formula, space group, system, functional, remark, result
AbC/AcB structure of antiparallel (AP) bilayer SnSe2, -, "sites lettered from the bottom, anions in capitals", optB86b-vdW, not checked against measurements; sensitive to the choice of valence shells, interlayer spacing between the facing atomic planes 2.904 Å
amorphous SiO2 with 4.1 OH per nm², -, "reaction O-H* + Ru(tmm)(CO)3 → O-Ru(CO)3(tmm·H)* (Ru(tmm)(CO)3 = tricarbonyl(trimethylenemethane)ruthenium) at a full inhibitor layer of (3-aminopropyl)triethoxysilane (bound by APTES + H* → SiC7H18NO2* + C2H6O; 1.4 per nm²), less one molecule per cell,, 1.45 nm² cell, gas at 10 Pa", transition-state theory on optB88-vdW//r²SCAN+rVV10, "not checked against measurements; from a constrained structure, not a true saddle; one patch of a glass that a learned potential made; the product can fall back, so it assumes a further step that takes 1 s; the slab has a lower form; with estimated vibrations", "log10 of the net rate per site in s⁻¹, ignoring competing reactions (150 °C) -6.1; log10 of the net rate per site in s⁻¹, ignoring competing reactions (250 °C) -5.6; log10 of the net rate per site in s⁻¹, ignoring competing reactions (350 °C) -6.7"
cubic AlP, -, germanium dopant on a phosphorus site (Ge(P)), G₀W₀@r²SCAN + r²SCAN relaxation energies, not converged with the cell's size; not checked against measurements, transition level above valence band (0/-1) 1.02 eV
CHNH* → CNH* + H* on Al/Sc-terminated Al3Sc(111), -, -, optB88-vdW//rev-vdW-DF2, the same calculation in rev-vdW-DF2 missed its lab check, activation barrier from the adsorbed reactant 1.61 eV
InAs, F-43m, "interstitial Na at the coherent twin boundary on (111), a rotation twin, charge +1", HSE06 on r²SCAN geometries, not checked against measurements, "segregation energy (on the lowest site in the fault, negative if bound, from the side of the polar fault on which the guest's energy is lower) -0.259 eV"
*SiHCl2 → *SiCl2 + *H on Mo3Si(110) (Si-terminated), -, -, rev-vdW-DF2, not checked against measurements, reaction energy (each species adsorbed separately) 0.18 eV
"(La, F) co-doped anatase TiO2 (2 La_Ti + 2 F_O in 8 f.u.)", -, "lowest arrangement found, stress-free, space group P-1", r²SCAN+rVV10, not checked against measurements; the anatase cell is partly reconstructed, mean bond length of Ti 1.906 Å; shortest bond of Ti 1.812 Å; effective coordination number of Ti 5.3; largest displacement of Ti from its ideal site 0.54 Å; mean bond length of La 2.442 Å; shortest bond of La 2.340 Å
bare Cu(111) slab, -, "B atom (bonded to 3 Br, and to 3 Cu of the surface) of intact adsorbed BBr3, coverage 1.14 per nm²", r²SCAN on r²SCAN+rVV10 geometries, "at best metastable, as a reacted form is lower", "Bader charge of B (ground state) 0.85 e; Bader charge of B (with the core hole, counting its charge) -0.24 e; adsorbate's gain of Bader electrons with the core hole (which overstates the charge transfer) 0.97"
bare W(110) slab, -, "O atom (bonded to C, and to 3 W of the surface) of intact adsorbed acetone, coverage 0.88 per nm²", PBEsol ΔSCF on r²SCAN+rVV10 geometries, not checked against measurements, "core-level O 1s binding-energy shift (relative to O bonded to C in gaseous acetone, after adding the adsorbate-free surface's work function) -0.89 eV"
"Dy-substituted, oxygen-deficient TiO2 (α-PbO2 type, 2 Ti replaced and 1 O removed per 12 f.u.)", -, "lowest arrangement found, stress-free, space group P1", HSE06 on r²SCAN+rVV10 geometries, not checked against measurements; the α-PbO2-type cell is partly reconstructed; the α-PbO2-type cell's phonons weren't tested; 4f levels left out, computed band gap 4.34 eV
"Co(CO)2(NO) + NH3 → CoH(NH2)(CO)2(NO) (gas phase, oxidative addition)", -, -, PW6B95-D3(BJ)//ωB97X-D3(BJ), the same calculation in ωB97M-V missed its lab check on activation energies; spin-contaminated, "activation enthalpy at 298 K (from separated reactants, singlet path) 145.9 kJ/mol"
2×1-reconstructed Si(100) with both atoms of each dimer terminated by one H apiece, -, "reaction Si-H* + Ru(chd)(CO)3 → Si-Ru(CO)3(chd·H)* (Ru(chd)(CO)3 = tricarbonyl(1,3-cyclohexadiene)ruthenium), 1.18 nm² cell, gas at 10 Pa", transition-state theory on optB88-vdW//r²SCAN+rVV10, r2SCAN+rVV10 missed its lab check on sticking probabilities; the saddle may be that of another motion; with estimated vibrations, "Arrhenius activation energy of the reaction from the adsorbed state (250 °C) 1.13 eV; log10 of the rate constant of the reaction from the adsorbed state in s⁻¹ (250 °C) 2.7; log10 of the reverse rate constant in s⁻¹ (250 °C) 4.9; log10 of the forward rate per site in s⁻¹, ignoring the reverse reaction (250 °C) -5.6"
"a free-standing (11-20) film of 6 cation layers cut from α (corundum, R-3c) Ga2O3", -, "indexed on a 5.0 × 5.0 × 13.4 Å cell, with 2 HF taken up on each face per 39 Å² cell", r²SCAN+rVV10, not checked against measurements, "mean bond length in cation layer 1 (counted from the surface, mean of both faces) 1.949 Å; mean bond length in cation layer 2 (counted from the surface, mean of both faces) 1.980 Å; mean bond length in cation layer 3 (counted from the surface, mean of both faces) 1.984 Å"
reaction IrF6(g) + B2H6(g) → Ir(s) + 2 BF3(g) + 3 H2(g), -, -, ωB97M(2) with measured sublimation enthalpies, the same calculation in ωB97M-V missed its lab check, reaction enthalpy at 298 K -13.72 eV
amorphous In-Zn-O with In:Zn = 1:2, -, "Zn atom (neighbours O at 1.98, 2.02, 2.03 and 2.26 Å; H at 1.71 Å; nearest metal Zn at 3.05 Å; 1.71 Å from the defect) at an O vacancy holding two H (charge +1; as two H on metals; the missing O was bonded to 1 In and 3 Zn; nearest metals Zn at 1.7 Å, In at 1.9 Å, Zn at 2.2 Å, Zn at 2.7 Å and In at 3.2 Å)", HSE06 on r²SCAN geometries, a learned potential made the glass; the isotropic part lacks core polarization; this form is never the stable one in HSE06, isotropic ⁶⁷Zn hyperfine coupling -8.5 MHz; principal ⁶⁷Zn hyperfine value (smallest in size) 2.1 MHz; principal ⁶⁷Zn hyperfine value (middle in size) -11.9 MHz; principal ⁶⁷Zn hyperfine value (largest in size) -15.7 MHz
"initially bare Ru(0001), after adsorbing 7.9 F per nm²", -, 0.76 nm² cell, r²SCAN+rVV10, this method missed its lab check on level shifts, work function 6.83 eV; change in work function from the unmodified surface 1.75 eV